First-principles data

| compound | space group | case | functional | volume [Å3/atom] |
|---|---|---|---|---|
| InN7Sc6 | Immm | at 9 gigapascals | MACE-MPA-0 (machine-learned potential) | 11.2 |